Calculated properties

DFT (PBE) predicts that neutral tellurium on the sulfur site (Te(S)) in Ge3SSeTe [Cm] (-1.5% biaxial (11-20) strain, 24-atom supercell, elemental reference states) has a formation energy E_f of 0.5 eV.

DFT-LDA predicts that a neutral tin vacancy defect (Vac(Sn)) in stannite CZTS (32-atom host supercell, chemical potentials taken from the elemental phases) has a formation energy E_f of 3.4 eV.

DFT (r2SCAN) predicts that neutral aluminum on the arsenic site (Al(As)) in ordered AlP0.8As0.2 [I-4] (40-atom host supercell, chemical potentials taken from the elemental phases) has a formation energy E_f of 4.4 eV.

PBE+D3(BJ) gives a neutral selenium vacancy defect (Vac(Se)) (site 5 of 5) in Bi6TeSe5 [P3m1] (36-atom host supercell, chemical potentials taken from the elemental phases) a formation energy E_f of 1.8 eV.

DFT (PBEsol) gives a neutral oxygen vacancy defect (Vac(O)) in Sc2MgO4 [Fd-3m] (28-atom host supercell, chemical potentials taken from the elemental phases) a formation energy E_f of 6.7 eV.

DFT (PBE) gives a neutral yttrium vacancy defect (Vac(Y)) (site 1 of 2) in a sheet of Y2C2IBr (24-atom host supercell, chemical potentials taken from the elemental phases) a formation energy E_f of 4.0 eV.

DFT (PBE) gives a neutral Si-on-C antisite (site 2 of 3) in a sheet of PbSi3C3Sn (32-atom cell, from the pure elements) (remark: doubtful: it includes the strain energy of another functional's geometry) a formation energy E_f of 2.7 eV.

DFT (r2SCAN) predicts that a neutral silicon vacancy defect (Vac(Si)) (site 3 of 3) in ordered Ge0.625Si0.375 [R3m] (supercell of 32 atoms, under silicon-rich conditions) (remark: doubtful) has a formation energy E_f of 2.5 eV.

DFT-LDA predicts that neutral hafnium on the aluminum site (Hf(Al)) (site 1 of 4) in Al4HfZrC5 [R3m] (33-atom host supercell, chemical potentials taken from the elemental phases) has a formation energy E_f of -0.5 eV.

PBE+D3(BJ) gives neutral tellurium on the bismuth site (Te(Bi)) in a sheet of BiSbTe3 (20-atom host supercell, chemical potentials taken from the elemental phases) (remark: doubtful: it includes the strain energy of another functional's geometry) a formation energy E_f of 1.3 eV.

DFT (r2SCAN) predicts that neutral nitrogen on the carbon site (N(C)) in Nb3CN2 [P-6m2] (24-atom host supercell, chemical potentials taken from the elemental phases) (remark: doubtful: it includes the strain energy of another functional's geometry) has a formation energy E_f of -2.2 eV.

DFT-LDA gives a neutral fluorine vacancy defect (Vac(F)) in aluminum fluoride (AlF3) [Pm-3m] (supercell of 32 atoms, under aluminum-rich conditions) (remark: doubtful: it includes the strain energy of another functional's geometry) a formation energy E_f of 2.2 eV.

DFT-LDA gives a neutral titanium vacancy defect (Vac(Ti)) in TiSiN2O [P1] (30-atom host supercell, chemical potentials taken from the elemental phases) a formation energy E_f of 13.7 eV.

DFT (PBEsol) gives a neutral scandium vacancy defect (Vac(Sc)) in Y2Sc2AlN5 [R-3m] (30-atom host supercell, chemical potentials taken from the elemental phases) a formation energy E_f of 9.9 eV.

DFT (r2SCAN) gives neutral platinum on the nickel site (Pt(Ni)) in PtNiAl2 [I4/mmm] (32-atom host supercell, chemical potentials taken from the elemental phases) a formation energy E_f of -0.5 eV.

DFT (PBE) gives neutral lithium on the niobium site (Li(Nb)) in Li2TaNbO6 [R3] (40-atom host supercell, chemical potentials taken from the elemental phases) (remark: doubtful: it includes the strain energy of another functional's geometry) a formation energy E_f of 11.7 eV.